compound & system & method & remark & result \\
\hline
perovskite CaTiO3 with 2 K for Ca and 2 Nb for Ti in 8 formula units & one quasi-random cell, stress-free, space group Cc & GGA-PBEsol & not checked against measurements & computed band gap 2.28 eV \\
monoclinic HfO2 & Si–Si defect pair (Si_Hf–Si_Hf), net spin 0 μB at charge -2 and 1 μB at charge -3, in a metastable form at charge -2 & HSE06 hybrid DFT & a lower electronic state was found; one charge is never the lowest (negative U); the pair isn't bound at some charges; one vibration describes it poorly; from an extrapolated curve; such barriers missed their lab check, and real ones can be far lower & electron capture barrier from Marcus theory (initial charge state -2) 0.38 eV \\